{"formula": "Ti2SiC MAX phase", "case": "Na interstitial (Na_{i})", "xc": "r2SCAN", "remark": "with one Si atom pushed out of its site", "single-Na insertion potential [V]": -3.47, "excess volume of the cell with one added Na atom over the pristine cell [Å3]": 18.6}